DFT results

PBEsol gives a Ta2Pd(001) slab (No. 69) (film thickness 12.8 Å) a specific surface energy of 3.52 J m-2.

r2SCAN gives the (100) surface of KPdH (Cmcm) (8.2 Å film) a computed lowest direct band-gap energy E_dir of 0.674 eV.

PBEsol predicts that UMnO4 (No. 74) has a computed widest gap in the density of states around EF of 0.295 eV and a computed HOMO-LUMO gap of 0.000 eV.

vdW-DF2 gives a neutral P vacancy (VP) in BaPtP2 (No. 10) (32-atom supercell, referenced to the pure elements) (remark: doubtful: it includes the strain energy of another functional's geometry) an E_f of 1.36 eV.

r2SCAN predicts that a Cl-for-S substitution (ClS) (site 1 of 3) in K2Sn2S5 (No. 15) (site fraction 1/20) has a net spin magnetisation per cell of 1 μ_B and a highest spin magnetic moment among all atomic sites of 0.109 μ_B.

rMS-RPBEl gives RhSb3Se4S4 (No. 12) (remark: doubtful: it includes the strain energy of another functional's geometry) a ΔE_mix vs. R-3m RhSb3S8 and R-3m RhSb3Se8 of 2.668 meV per atom.

LDA predicts that Mo substituting for Sn in Au5Sn (R32) (1 in 4) has a D(E) averaged from about 0.4 eV below to about 0.4 eV above EF of 0.436 states/eV per atom.

TPSS predicts that Ru11Rh3 (P3m1) (remark: doubtful: it includes the strain energy of another functional's geometry) has a formation energy of 0.00 eV atom⁻¹.

r²SCAN+SOC gives a Sn-for-Al substitution (SnAl) in Ti3AlC (No. 166) (site fraction 1/7) (remark: doubtful: it includes the strain energy of another functional's geometry) a substitutional energy of -0.01 eV.

MACE-MPA-0 (machine-learned potential) predicts that neutral antisite Cd on the Sc sublattice (CdSc) in Sc4CdZnO8 (No. 216) (28-atom supercell, referenced to the pure elements) has an E_f of 7.19 eV.

rVV10 gives neutral antisite S on the Ti sublattice (STi) (site 2 of 2) in ZrTi4S10 (No. 164) (45-atom supercell, referenced to the pure elements) an E_f of 5.07 eV.

HSE06 gives Li4Cd2Si2SeS5Te2 (P1) (remark: doubtful: it includes the strain energy of another functional's geometry) a ΔE_mix vs. Cm Li2CdSiSe3Te and Cm Li2CdSiS3Te of -0.380 meV per atom.